DFT results

crystal & case & method & remark & result \\
\hline
clean (110) facet of W & reaction Ru(EtCp)2 → Ru(EtCp)* + EtCp* (Ru(EtCp)2 = bis(ethylcyclopentadienyl)ruthenium) at a full inhibitor layer of acetylacetone (enol) (bound by Hacac → C5H7O2* + ½ H2; 2.7 per nm²), 1.48 nm² cell, gas at 10 Pa & transition-state theory on optB88-vdW//r2SCAN+rVV10 & not checked against measurements; a structure isn't fully relaxed; from a constrained structure, not a true saddle; the inhibitors move aside, over an unknown barrier; with estimated vibrations & log10 of the rate constant from the adsorbed state in s⁻¹ at 250 °C -37.2 \\
gas-phase dissociation SiMe2F → SiMe2 + F & - & B2GP-PLYP-D3(BJ)//ωB97X-D3(BJ) & not checked against measurements & BDE at 0 K 5.55 eV \\
perovskite SrHfO3 with 1 Mg for Hf and 2 Ta for Hf in 8 formula units & lowest arrangement found, stress-free, space group P-1, pseudocubic axes a ≤ b ≤ c, single domain at 0 K and fixed strain & r2SCAN+rVV10 with PBEsol's Born charges and ε∞ & this method missed its lab check & min. principal dielectric constant (static) 27.2; intermediate principal component of the diagonalized static dielectric tensor 28.9; max. principal static k-value 37.3 \\
H interstitial near the interfaces of a Hf0.5Zr0.5O2/SiO2/Si(001) gate stack & 1.0 Å into the Si from interface 1, the upper (001) face of Si against SiO2, bonded to 2 Si at charge +1, bonded to 1 Si at charge -1 & DFT-r2SCAN & one site in one model; shallow levels aren't counted; its depth differs with its charge & q(EF = E_VBM), Si 1 e; stable charge q with the Fermi energy at the bottom of the Si conduction band -1 e \\
HF-induced splitting of Al(OH)2(H2O)-NHAl(OH)2(H2O) (AlN model cluster) at its Al–N bond with H3O⁺ as co-reactant under aqueous conditions & 3 further explicit waters, etchant at 1 mol/L, its parts already together, a path on which the metal first binds the new group & ωB97M-V/C-PCM//B3LYP-D4 & this method missed its lab check; includes the metal's uptake of water; the metal may hold too few waters; forms with a further bridge, which can be much lower, were left out & Gibbs free energy of association of the separated reactants into the reactant complex at 25 °C -94.2 kJ/mol; Gibbs free energy of the first transition state (Al-F bond formation and H transfer) relative to the separated reactants at 25 °C -18.5 kJ/mol; free energy at 25 °C of the intermediate with the bond unbroken and a new non-aqua ligand on the metal centre, relative to the isolated reactants -120.1 kJ/mol; G(TS2) − G(separated reactants) for Al–N bond breaking with H transfer at 25 °C -41.7 kJ/mol; product-complex free energy at 25 °C, referenced to the free reactants -140.1 kJ/mol \\
gas-phase reaction MoO2Br2 + Si(NH2)4 → MoO(NHSi(NH2)3)(OH)Br2 & second reactant: a molecular model of an amino group; surface modeled: silicon nitride & transition-state theory with Eckart tunneling on PW6B95-D3(BJ)//ωB97X-D3(BJ) (ωB97X-V for some structures) & not checked against measurements; another of the model's groups binds in the highest saddle, which may lie too low & log₁₀ of the rate coefficient in cm³ molecule⁻¹ s⁻¹ at 100 °C in the high-pressure limit -22.8; log₁₀ of the rate coefficient in cm³ molecule⁻¹ s⁻¹ at 200 °C in the high-pressure limit -21.4; log₁₀ of the rate coefficient in cm³ molecule⁻¹ s⁻¹ at 300 °C in the high-pressure limit -20.4; log₁₀ of the rate coefficient in cm³ molecule⁻¹ s⁻¹ at 400 °C in the high-pressure limit -19.7 \\
C on As's site in free-standing monolayer arsenene (buckled honeycomb) & - & r2SCAN+rVV10 & - & q at EF = E_VBM + Eg/2 0.00 e \\
gaseous CH4⁺ & doublet, cation of: methane & ωB97X-D3(BJ) & - & minimum C–H distance between central atom and ligand 1.085 angstrom; longest C(center)–H(ligand) distance 1.188 angstrom; smallest angle between two C–H bonds at the same C atom 57 degrees; θ_max(H–C–H) 125 degrees \\
aqueous conversion of [Ga(HP2O7)(OH)(H2O)3]⁻ (octahedral, singlet, ligand bound by 2 phosphoryl O, protonated at phosphoryl O) to [Ga(HP2O7)(OH)(H2O)2]⁻ (trigonal bipyramidal, singlet, ligand bound by 2 phosphoryl O, protonated at phosphoryl O) & balanced by liquid water; ligand, in any protonation state: pyrophosphate & ωB97M-V/SMD//B3LYP-D4 with no outer waters & not checked against measurements & standard Gibbs energy change (ΔG°, 25 °C) 6.3 kJ/mol \\
a 4-atom Ta cluster on monolayer MoS2 & unreacted with the surface & DFT-PBEsol & the same calculation in r2SCAN+rVV10 missed its lab check; rests on an intact structure that is metastable against reacting with the surface & energy of the heaped or upright form less the flat-lying form -1.24 eV \\
a-Ta2O5 (4.7 OH/nm²) & reaction Ru(EtCp)2 → Ru(EtCp)* + EtCp* (Ru(EtCp)2 = bis(ethylcyclopentadienyl)ruthenium), 1.27 nm² cell & optB88-vdW//r2SCAN+rVV10 & r2SCAN+rVV10 missed its lab check on barriers; a lower path may exist; one patch of a glass that a learned potential made; the slab has a lower form & Ea from the adsorbed state 2.84 eV; ΔE‡ relative to the separated reactants 1.29 eV \\
Sr-doped monoclinic HfO2 (P21/c) with Sr on 3.12% of cation sites and charge-compensating vacancies on 1.56% of O sites & clamped to the polar phase's (111) plane at -1% biaxial strain, in its own lowest orientation, one quasi-random Hf31SrO63 cell & DFT-PBEsol & not checked against measurements; the monoclinic phase is strongly distorted & pseudocubic lattice parameter, shortest axis 5.049 angstrom; intermediate-length cell edge in the pseudocubic setting 5.152 angstrom; longest pseudocubic lattice constant 5.372 angstrom \\